Computed values

Compound  Space group  System  Method  Remark  Result
2H-WSe2  -  copper interstitial defect  r2SCAN+rVV10 with HSE06 band edges  a lower state may be missing  highest stable charge q 1 e; lowest stable charge state 0.00 e
cubic AlP  -  tantalum interstitial defect  HSE06 hybrid DFT  a lower state may be missing; this method missed its lab check  highest stable charge q 2 e; lowest stable charge state 0.00 e
Te-I  -  substitutional chlorine impurity  DD-RSH-CAM  this method missed its lab check  highest stable charge q 1 e; lowest stable charge state -1 e
Ta3N5  Cmcm  interstitial Ru  HSE06 hybrid DFT  a lower state may be missing; a charge may not be stable; a further charge may be stable; this method missed its lab check  highest stable charge q 5 e
ZnO  -  scandium replacing zinc  DD-RSH-CAM  a further charge may be stable; this method missed its lab check  highest stable charge q 1 e; lowest stable charge state 0.00 e
h-BN  -  nickel replacing boron  r2SCAN+rVV10 with HSE06 band edges  this method missed its lab check  highest stable charge q 1 e
rhombohedral YOF  R-3m, No. 166  boron replacing fluorine  r2SCAN with HSE06 band edges  -  highest stable charge q 4 e
monoclinic As2Te3  -  sodium replacing arsenic, 4i Wyckoff site, 3 Te neighbours, mean distance 2.66 Å  r2SCAN+rVV10 with HSE06 band edges  a lower state may be missing; a further charge may be stable; this method missed its lab check  highest stable charge q 0.00 e; lowest stable charge state -2 e